We ran HSE06 on r²SCAN geometries on an H atom (neighbours Ga at 1.63 Å (which has 3 O), Zn at 2.02 Å (4 O), In at 2.19 Å (5 O); nearest O at 2.54 and 2.63 Å) at an O vacancy holding one H (charge 0; as H on metal; the missing O was bonded to 2 In, 1 Ga and 1 Zn; nearest metals Ga at 1.8 Å, Zn at 1.8 Å, In at 2.3 Å, In at 3.5 Å and In at 3.6 Å) in melt-quenched amorphous InGaZnO₄ (quench rate 270 K/ps) (remark: not checked against measurements; a learned potential made the glass; this form is never the stable one in HSE06) and found that its isotropic ¹H hyperfine coupling is 6.5 MHz, its principal ¹H hyperfine value (smallest in size) is 5.2 MHz, its principal ¹H hyperfine value (middle in size) is 5.8 MHz and its principal ¹H hyperfine value (largest in size) is 8.4 MHz. We ran HSE06 on r²SCAN geometries on an H atom (neighbours Ga at 1.58 Å (which has 3 O); nearest O at 2.54 and 2.59 Å) at an O vacancy holding two H (charge +1; as one H on metal and a hydroxyl; the missing O was bonded to 3 Ga; nearest metals Ga at 2.0 Å, Ga at 2.2 Å, Ga at 2.6 Å, Ga at 2.7 Å and Ga at 2.9 Å) in amorphous form of Ga₂O₃ (remark: not checked against measurements; a learned potential made the glass; this form is never the stable one in HSE06) and found that its isotropic ¹H hyperfine coupling is 17.5 MHz, its principal ¹H hyperfine value (smallest in size) is 15.3 MHz, its principal ¹H hyperfine value (middle in size) is 15.5 MHz and its principal ¹H hyperfine value (largest in size) is 21.8 MHz. When an H atom (neighbours Zn at 1.77 Å (which has 4 O), Zn at 1.81 Å (5 O), Zn at 1.94 Å (4 O); nearest O at 2.25 and 2.30 Å) with the most spin in its sphere at interstitial H (charge 0; as H on metal; nearest metals Zn at 1.8 Å, Zn at 1.8 Å, Zn at 1.9 Å, Zn at 2.8 Å and In at 3.2 Å) in amorphous indium zinc oxide with an atomic In:Zn ratio of 1:2 is calculated with r2SCAN meta-GGA (remark: a learned potential made the glass; this form is never the stable one in HSE06), the isotropic ¹H hyperfine coupling is 735 MHz, the principal ¹H hyperfine value (smallest in size) is 733 MHz, the principal ¹H hyperfine value (middle in size) is 735 MHz and the principal ¹H hyperfine value (largest in size) is 736 MHz. When an H atom (neighbours Zn at 1.68 Å (which has 3 O), Zn at 1.79 Å (4 O); nearest O at 2.58 and 2.59 Å) at interstitial H (charge 0; as H on metal; nearest metals Zn at 1.7 Å, Zn at 1.8 Å, Zn at 3.0 Å, In at 3.6 Å and In at 3.7 Å) in amorphous oxide with a metal composition of In:Ga:Zn = 3:1:2 is calculated with LAK on r²SCAN geometries (remark: a learned potential made the glass; the structure isn't a minimum in HSE06; this form is never the stable one in HSE06), the isotropic ¹H hyperfine coupling is 312 MHz, the principal ¹H hyperfine value (smallest in size) is 310 MHz, the principal ¹H hyperfine value (middle in size) is 312 MHz and the principal ¹H hyperfine value (largest in size) is 315 MHz. We ran HSE06 on r²SCAN geometries on an H atom (neighbours Zn at 1.86 Å (which has 4 O), Ga at 1.94 Å (4 O), Ga at 2.19 Å (4 O); nearest O at 2.13 and 2.16 Å) with the most spin in its sphere at interstitial H (charge 0; as H on metal; nearest metals Zn at 1.9 Å, Ga at 1.9 Å, Ga at 2.2 Å, Ga at 2.9 Å and Zn at 2.9 Å) in amorphous Ga-Zn oxide (Ga:Zn = 5:1) (remark: a learned potential made the glass; this form is never the stable one in HSE06) and found that its isotropic ¹H hyperfine coupling is 1108 MHz, its principal ¹H hyperfine value (smallest in size) is 1102 MHz, its principal ¹H hyperfine value (middle in size) is 1106 MHz and its principal ¹H hyperfine value (largest in size) is 1115 MHz. We ran r2SCAN meta-GGA on an H atom (neighbours Ga at 1.63 Å (which has 3 O), Zn at 1.90 Å (3 O); nearest O at 2.79 and 2.88 Å; H at 2.27 Å) at an O vacancy holding two H (charge +1; as two H on metals; the missing O was bonded to 1 Ga and 2 Zn; nearest metals Ga at 1.9 Å, Zn at 2.0 Å, Zn at 2.2 Å, Zn at 3.2 Å and Ga at 3.3 Å) in amorphous In-Ga-Zn oxide (In:Ga:Zn = 1:1:2) (remark: a learned potential made the glass; the structure isn't a minimum in HSE06; this form is never the stable one in HSE06) and found that its isotropic ¹H hyperfine coupling is 78.5 MHz, its principal ¹H hyperfine value (smallest in size) is 75.4 MHz, its principal ¹H hyperfine value (middle in size) is 77.8 MHz and its principal ¹H hyperfine value (largest in size) is 82.2 MHz. We ran HSE06 on r²SCAN geometries on an H atom (neighbours Zn at 1.86 Å (which has 3 O), In at 2.09 Å (5 O); nearest O at 2.67 and 2.71 Å; H at 0.930 Å) at an O vacancy holding two H (charge +1; as H2; the missing O was bonded to 2 In, 1 Ga and 1 Zn; nearest metals Zn at 2.3 Å, In at 2.3 Å, In at 2.5 Å, Ga at 2.5 Å and In at 3.3 Å) in amorphous oxide with a metal composition of In:Ga:Zn = 1:2:1 (remark: not checked against measurements; a learned potential made the glass; this form is never the stable one in HSE06) and found that its isotropic ¹H hyperfine coupling is 223 MHz, its principal ¹H hyperfine value (smallest in size) is 210 MHz, its principal ¹H hyperfine value (middle in size) is 216 MHz and its principal ¹H hyperfine value (largest in size) is 243 MHz. When an H atom (neighbours Zn at 1.77 Å (which has 3 O), Zn at 1.78 Å (5 O), Zn at 1.80 Å (5 O); nearest O at 2.40 and 2.46 Å) at interstitial H (charge 0; as H on metal; nearest metals Zn at 1.8 Å, Zn at 1.8 Å, Zn at 1.8 Å, In at 2.9 Å and Zn at 3.3 Å) in amorphous oxide with a metal composition of In:Ga:Zn = 5:1:6 is calculated with r2SCAN meta-GGA (remark: a learned potential made the glass; the structure isn't a minimum in HSE06; this form is never the stable one in HSE06), the isotropic ¹H hyperfine coupling is 425 MHz, the principal ¹H hyperfine value (smallest in size) is 424 MHz, the principal ¹H hyperfine value (middle in size) is 425 MHz and the principal ¹H hyperfine value (largest in size) is 425 MHz. When an H atom (neighbours Zn at 1.71 Å (which has 3 O), Zn at 1.82 Å (4 O), Zn at 2.12 Å (4 O); nearest O at 2.51 and 2.62 Å) at interstitial H (charge 0; as H on metal; nearest metals Zn at 1.7 Å, Zn at 1.8 Å, Zn at 2.1 Å, Zn at 3.0 Å and Zn at 3.1 Å) in amorphous indium zinc oxide with an atomic In:Zn ratio of 1:5 is calculated with HSE06 on r²SCAN geometries (remark: a learned potential made the glass; the structure isn't a minimum in HSE06; this form is never the stable one in HSE06), the isotropic ¹H hyperfine coupling is 598 MHz, the principal ¹H hyperfine value (smallest in size) is 595 MHz, the principal ¹H hyperfine value (middle in size) is 597 MHz and the principal ¹H hyperfine value (largest in size) is 601 MHz. We ran LAK on r²SCAN geometries on an H atom (neighbours Ga at 2.11 Å (which has 4 O); nearest O at 2.28 and 2.28 Å) with the most spin in its sphere at interstitial H (charge 0; as H on metal; nearest metals Ga at 2.1 Å, Ga at 2.5 Å, In at 2.5 Å, Ga at 2.6 Å and Ga at 3.1 Å) in amorphous In-Ga oxide (In:Ga = 1:2) (remark: a learned potential made the glass; this form is never the stable one in HSE06) and found that its isotropic ¹H hyperfine coupling is 1259 MHz, its principal ¹H hyperfine value (smallest in size) is 1252 MHz, its principal ¹H hyperfine value (middle in size) is 1261 MHz and its principal ¹H hyperfine value (largest in size) is 1262 MHz. When an H that isn't a hydroxyl's at interstitial H (charge 0; with a neutral H atom or a hole on O) in amorphous In-Ga-Zn oxide (In:Ga:Zn = 1:3:2) is calculated with HSE06 on r²SCAN geometries (remark: a learned potential made the glass; such forms are almost never the stable ones; most sites ionize in HSE06), the isotropic ¹H hyperfine coupling (mean over 9 sites) is 970 MHz, the isotropic ¹H hyperfine coupling (lowest of 9 sites) is 367 MHz, the isotropic ¹H hyperfine coupling (highest of 9 sites) is 1254 MHz and the scatter (1σ) of the isotropic ¹H hyperfine coupling (over 9 sites) is 261 MHz. We ran LAK on r²SCAN geometries on an H atom (neighbours Zn at 1.61 Å (which has 2 O), In at 1.83 Å (4 O); nearest O at 2.48 and 2.81 Å) at an O vacancy holding one H (charge 0; as H on metal; the missing O was bonded to 2 In and 1 Zn; nearest metals Zn at 1.8 Å, In at 2.1 Å, In at 2.4 Å, Zn at 2.9 Å and Ga at 3.6 Å) in amorphous oxide with a metal composition of In:Ga:Zn = 2:1:2 (remark: not checked against measurements; a learned potential made the glass; this form is never the stable one in HSE06) and found that its isotropic ¹H hyperfine coupling is 69.7 MHz, its principal ¹H hyperfine value (smallest in size) is 67.2 MHz, its principal ¹H hyperfine value (middle in size) is 68.5 MHz and its principal ¹H hyperfine value (largest in size) is 73.5 MHz. When an H atom (neighbours Zn at 1.83 Å (which has 4 O), Zn at 2.09 Å (4 O); nearest O at 2.21 and 2.30 Å) with the most spin in its sphere at interstitial H (charge 0; as H on metal; nearest metals Zn at 1.8 Å, Zn at 2.1 Å, Ga at 2.4 Å, Zn at 2.4 Å and Zn at 2.9 Å) in amorphous oxide with a metal composition of In:Ga:Zn = 1:1:4 is calculated with HSE06 on r²SCAN geometries (remark: a learned potential made the glass; this form is never the stable one in HSE06), the isotropic ¹H hyperfine coupling is 1050 MHz, the principal ¹H hyperfine value (smallest in size) is 1045 MHz, the principal ¹H hyperfine value (middle in size) is 1052 MHz and the principal ¹H hyperfine value (largest in size) is 1053 MHz. When an H that isn't a hydroxyl's at interstitial H (charge 0; with a neutral H atom or a hole on O) in amorphous Ga-Zn oxide (Ga:Zn = 1:5) is calculated with r2SCAN meta-GGA (remark: a learned potential made the glass; such forms are almost never the stable ones; some sites aren't minima in HSE06; some sites ionize in HSE06), the isotropic ¹H hyperfine coupling (mean over 9 sites) is 502 MHz, the isotropic ¹H hyperfine coupling (lowest of 9 sites) is 287 MHz, the isotropic ¹H hyperfine coupling (highest of 9 sites) is 671 MHz and the scatter (1σ) of the isotropic ¹H hyperfine coupling (over 9 sites) is 144 MHz. When an H that isn't a hydroxyl's at an O vacancy holding one H (charge 0; with one electron trapped on metals) in amorphous In-Ga oxide (In:Ga = 1:1) is calculated with r2SCAN meta-GGA (remark: not checked against measurements; a learned potential made the glass; such forms are almost never the stable ones; some sites may ionize in a larger cell), the isotropic ¹H hyperfine coupling (mean over 5 sites) is 18 MHz, the isotropic ¹H hyperfine coupling (lowest of 5 sites) is 8 MHz, the isotropic ¹H hyperfine coupling (highest of 5 sites) is 38 MHz and the scatter (1σ) of the isotropic ¹H hyperfine coupling (over 5 sites) is 11 MHz. When an H that isn't a hydroxyl's at interstitial H (charge 0; with a neutral H atom or a hole on O) in amorphous Ga-Zn oxide (Ga:Zn = 1:1) is calculated with r2SCAN meta-GGA (remark: a learned potential made the glass; such forms are almost never the stable ones; some sites aren't minima in HSE06; some sites ionize in HSE06), the isotropic ¹H hyperfine coupling (mean over 8 sites) is 805 MHz, the isotropic ¹H hyperfine coupling (lowest of 8 sites) is 694 MHz, the isotropic ¹H hyperfine coupling (highest of 8 sites) is 1079 MHz and the scatter (1σ) of the isotropic ¹H hyperfine coupling (over 8 sites) is 131 MHz.